Simulation summary

- P21/c HfO<sub>2</sub> with 12.5% of the cations replaced by Gd, charge-balanced by O vacancies at 3.12% site concentration, epitaxially strained to the (001) plane of the polar phase at 0% biaxial strain, in its own lowest-energy orientation, single Hf<sub>28</sub>Gd<sub>4</sub>O<sub>62</sub> SQS: HSE06 on r2SCAN+rVV10 geometries (remark: not checked against measurements) energy relative to the polar Pca21 film -27.2 meV per formula unit
- P42/nmc-phase ZrO<sub>2</sub> whose cation sites are 6.25% La and whose O sites are 1.56% vacant, the vacancies compensating the dopant, epitaxially strained to the (001) plane of the polar phase at 0% biaxial strain, in its own lowest-energy orientation, single Zr<sub>30</sub>La<sub>2</sub>O<sub>63</sub> SQS: DFT (LDA) (remark: the same calculation in r2SCAN+rVV10 missed its lab check) energy relative to the polar Pca21 film -4.2 meV per formula unit